DFT results

1. Ag(111) slab, initially bare, with Br surface coverage of 1.2 atoms per square nanometre, removal of one surface atom as Ag(g), 0.86 nm² surface cell: r2SCAN+rVV10 (remark: not checked against measurements; an upper bound) energy required for removal at the least strongly held site found, any ligands being taken from the surface 3.59 eV
2. initially bare Si(111), with adatoms and rest atoms (2×2), after adsorbing 5.9 HF per nm², removal of one surface atom as SiF3(g), 1.53 nm² cell: rev-vdW-DF2//r2SCAN+rVV10 (remark: not checked against measurements; a rebuilt layer, which a real surface needn't reach; an upper bound) energy required for removal at the least strongly held site found, any ligands being taken from the surface 3.21 eV
3. initially bare GaAs(110), after adsorbing 8.9 HCl per nm², removal of one surface atom as AsCl3(g), 1.35 nm² cell: r2SCAN+rVV10 (remark: not checked against measurements; a rebuilt layer, which a real surface needn't reach; an upper bound) energy required for removal at the least strongly held site found, any ligands being taken from the surface 5.70 eV
4. HBr-adsorbed rutile TiO₂(110) (surface density 7.8 HBr nm⁻², no preadsorbed species), removal of one surface atom as TiBr4(g), 1.15 nm² surface cell: RPBE//r2SCAN+rVV10 (remark: not checked against measurements; a rebuilt layer, which a real surface needn't reach; an upper bound; sensitive to the slab's thickness) energy required for removal at the least strongly held site found, any ligands being taken from the surface -1.81 eV
5. GaN (0001) face bearing H₂O on one in four first-layer Ga atoms and OH on all the others, once it has adsorbed 3.8 HCl/nm², removal of one surface atom as NH3(g), 1.05 nm² surface cell: HSE06//r2SCAN+rVV10 (remark: not checked against measurements; a rebuilt layer, which a real surface needn't reach; an upper bound; the polar slab has an unscreened field; the starting surface has a lower form) energy required for removal at the least strongly held site found, any ligands being taken from the surface 1.15 eV
6. rearranged clean β-Si₃N₄(0001) + 6.0 adsorbed HF per nm², removal of one surface atom as SiF4(g), 1.50 nm² surface cell: r2SCAN+rVV10 (remark: not checked against measurements; a rebuilt layer, which a real surface needn't reach; an upper bound) energy required for removal at the least strongly held site found, any ligands being taken from the surface 8.90 eV